DFT results

[PBE] cubic lanthanum dihydride: density of states N(E) averaged over approximately EF ± 0.2 eV = 0.327 states/eV per atom, mean carrier speed at the Fermi energy = 4.978 10⁵ m/s, polycrystalline shear modulus in the Voigt-Reuss-Hill approximation = 33.61 GPa, VRH-averaged elastic modulus E = 85.52 GPa, elastic constant C11 = 89.52 GPa, elastic constant C12 = 49.13 GPa